With HSE06, we obtain for an oxygen–aluminum defect pair (O_i–Al_Si) in Si (charge 0, spin 1/2, about Cs symmetry, nucleus: Si with 4 Si at 2.35 to 2.36 Å, 3.64 Å from the atom with the most spin) (remark: this charge is never the stable one; probably depends on the cell's size; sensitive to the k-mesh; the isotropic part lacks core polarization) an A_iso(²⁹Si) of -20.4 MHz and an anisotropic ²⁹Si hyperfine constant b (A∥ = a + 2b) of -7.40 MHz.